DFT results

MN12-SX run on monoclinic ordered Hg0.5Zn0.5Se (Cm, #8), at 1 GPa finished: computed min. direct gap = 0.877 eV